At the transition-state theory on RPBE level, Pt/Ni(100) (single adatom) (remark: the same calculation in r2SCAN+rVV10 missed its lab check on barriers; the prefactor is assumed, and may be tenfold off) shows a k_ex per path, adatom ↔ surface atom (T = 25 °C) of 2.4e-06 s⁻¹, a k_ex per path, adatom ↔ surface atom (T = 100 °C) of 0.0098 s⁻¹, a k_ex per path, adatom ↔ surface atom (T = 250 °C) of 130 s⁻¹ and a k_ex per path, adatom ↔ surface atom (T = 400 °C) of 25000 s⁻¹. According to transition-state theory on PBEsol, a single Co atom adsorbed on Ta(110) with 1/4 of the top-layer Ta atoms replaced by Co (remark: not checked against measurements; a lower route may have been missed; it's partly embedded in the top layer; functionals disagree on its spin; the added element's arrangement is assumed; the prefactor is assumed, and may be tenfold off; only a scale, as the barrier is under 3 kT) has a k_ex per path, adatom ↔ surface atom (T = 25 °C) of 1.6e+12 s⁻¹, a k_ex per path, adatom ↔ surface atom (T = 100 °C) of 2e+12 s⁻¹, a k_ex per path, adatom ↔ surface atom (T = 250 °C) of 2.7e+12 s⁻¹ and a k_ex per path, adatom ↔ surface atom (T = 400 °C) of 3.2e+12 s⁻¹.